With r2SCAN + SOC, we obtain for Fe2ZnGa (P4/mmm, tetragonal) a magnetic anisotropy constant K of -0.66 MJ/m³ and a magnetic anisotropy energy (MAE) of -0.10 meV per magnetic atom.
Calculations on La2PdGe3 (Imm2, orthorhombic) with r2SCAN yield a universal anisotropy of 0.36.
Calculations on Ni12ZnGe3 (P4/mmm, tetragonal) with r2SCAN + SOC yield a magnetic anisotropy constant K of -0.098 MJ/m³ and a magnetic anisotropy energy (MAE) of -0.022 meV per magnetic atom.
With r2SCAN + SOC, we obtain for Cs2Li2CoO4 (P-1, triclinic) an orbital moment μ_L of Co for spins parallel to [1 −0.60 −0.96] of 0.039 μB and an orbital moment μ_L of Co for spins parallel to [1 0.52 0.08] of 0.038 μB.
With r2SCAN, we obtain for La5Ir2Pt (Cmcm) an Ir-site V_zz of -8.55 ×10²¹ V/m², a (V_xx − V_yy)/V_zz at the Ir site of 0.33, a modulus of the iridium nuclear quadrupole coupling e²Qq/h of 169 MHz, a highest nuclear quadrupole resonance frequency of iridium of 85.9 MHz, a Pt-site V_zz of 7.13 ×10²¹ V/m² and a (V_xx − V_yy)/V_zz at the Pt site of 0.58.
Calculations on Ca_La in A-La2O3 (optimal growth conditions for forming the defect) with r2SCAN with HSE06 band edges (remark: further charges may be stable) yield a defect formation energy with E_F halfway between the VBM and CBM of -0.22 eV.
Calculations on hexagonal Y(OH)3 with r2SCAN yield a polaron mass for holes of 4.3 m0.
Calculations on V on Ta's site in B-Ta2O5 (C2/c) with HSE06 yield a transition level (+2/+4) above E_v of 0.57 eV, a transition level (+2/+4) below E_c of 4.13 eV, a transition level (0/+2) above E_v of 1.08 eV, a transition level (0/+2) below E_c of 3.62 eV, an acceptor ionization energy (-1/0) of 2.23 eV and an acceptor level (-1/0) below E_c of 2.47 eV.